Simulation summary

r2SCAN+rVV10 run on clean W(110) surface, reaction Zr(NMe2)4 → C8H23N4Zr* + H* (by C-H scission; Zr(NMe2)4 = tetrakis(dimethylamido)zirconium) at a full inhibitor layer of acetic acid (bound by AcOH → C2H3O2* + ½ H2; 7.4 per nm²), less one molecule per cell,, slab cell with a surface area of 1.48 nm² (remark: an unconfirmed saddle) finished: TS bond length of the reacting C–H pair = 2.03 Å, TS bond length of the reacting H–W pair = 2.91 Å, TS bond length of the reacting C–W pair = 3.66 Å
r2SCAN+rVV10 run on clean Ru(0001) surface, reaction HfCp(NMe2)3 → C11H22HfN3* + H* (by C-H scission; HfCp(NMe2)3 = (cyclopentadienyl)tris(dimethylamido)hafnium) at a full inhibitor layer of trimethylamine (bound by NMe3 → C3H8N* + ½ H2; 3.2 per nm²), less one molecule per cell,, slab cell with a surface area of 1.57 nm² finished: TS bond length of the reacting C–H pair = 1.57 Å, TS bond length of the reacting H–Ru pair = 1.70 Å, TS bond length of the reacting C–Ru pair = 2.40 Å
r2SCAN+rVV10 run on bare TiN(100) surface, reaction RuCp2 → C10H9Ru* + H* (by C-H scission, on the surface's metal atoms; RuCp2 = bis(cyclopentadienyl)ruthenium) at a full inhibitor layer of aniline (bound by aniline → C6H6N* + ½ H2; 4.5 per nm²), less one molecule per cell,, slab cell with a surface area of 1.78 nm² (remark: an unconfirmed saddle) finished: TS bond length of the reacting C–H pair = 1.50 Å, TS bond length of the reacting H–Ti pair = 2.56 Å, TS bond length of the reacting C–Ti pair = 3.29 Å
r2SCAN+rVV10 run on clean Cu(111) surface, reaction RuCp2 → C10H9Ru* + H* (by C-H scission; RuCp2 = bis(cyclopentadienyl)ruthenium) at a full inhibitor layer of pyridine (bound by pyridine → C5H4N* + ½ H2; 4.7 per nm²), less one molecule per cell,, slab cell with a surface area of 1.48 nm² finished: TS bond length of the reacting C–H pair = 1.69 Å, TS bond length of the reacting H–Cu pair = 1.61 Å, TS bond length of the reacting C–Cu pair = 2.06 Å